First-principles data

We ran r²SCAN+rVV10 on polar orthorhombic (Pca21) Hf₀.₅Zr₀.₅O₂ with Ge on 6.25% of the cation sites ((001) film, +1% epitaxial strain, one Hf₁₅Zr₁₅Ge₂O₆₄ SQS supercell) and found that its ⟨Z*⟩ of Ge is 4.43 e, its ⟨Z*⟩ of Hf is 5.24 e, its ⟨Z*⟩ of Zr is 5.31 e and its ⟨Z*⟩ of O is -2.61 e.
When the tetragonal polymorph of ZrO₂ (P42/nmc) with germanium replacing 6.25% of the host cations (σ = 0, single SQS configuration, Zr₃₀Ge₂O₆₄) is calculated with r²SCAN+rVV10, the ⟨Z*⟩ of Ge is 3.90 e, the ⟨Z*⟩ of Zr is 5.43 e and the ⟨Z*⟩ of O is -2.67 e.
We ran r²SCAN+rVV10 on tetragonal (P42/nmc) ZrO2 with Ge on 12.5% of the cation sites, with the dopants filling adjacent cation planes in turn, normal to the polar phase's a axis (stress-free, Zr28Ge4O64 cell) (remark: the tetragonal cell is distorted, and is tetragonal only on average) and found that its ⟨Z*⟩ of Ge is 4.11 e, its ⟨Z*⟩ of Zr is 5.40 e and its ⟨Z*⟩ of O is -2.62 e.
When polar orthorhombic (Pca21) ZrO₂ with Ge on 6.25% of the cation sites ((001) film, +2% epitaxial strain, one Zr₃₀Ge₂O₆₄ SQS supercell) is calculated with r²SCAN+rVV10, the ⟨Z*⟩ of Ge is 4.43 e, the ⟨Z*⟩ of Zr is 5.36 e and the ⟨Z*⟩ of O is -2.65 e.
We ran r²SCAN+rVV10 on the tetragonal polymorph of Hf₀.₂₅Zr₀.₇₅O₂ (P42/nmc) with germanium replacing 3.12% of the host cations (σ = 0, single SQS configuration, Zr₂₄Hf₇GeO₆₄) and found that its ⟨Z*⟩ of Ge is 3.86 e, its ⟨Z*⟩ of Zr is 5.41 e, its ⟨Z*⟩ of Hf is 5.36 e and its ⟨Z*⟩ of O is -2.68 e.
When the tetragonal polymorph of Hf₀.₅Zr₀.₅O₂ (P42/nmc) with germanium replacing 25% of the host cations (σ = 0, single SQS configuration, Hf₁₂Zr₁₂Ge₈O₆₄) is calculated with r²SCAN+rVV10 (remark: the tetragonal cell is distorted, and is tetragonal only on average; the cell is held, and may deform if free), the ⟨Z*⟩ of Ge is 4.17 e, the ⟨Z*⟩ of Hf is 5.17 e, the ⟨Z*⟩ of Zr is 5.30 e and the ⟨Z*⟩ of O is -2.49 e.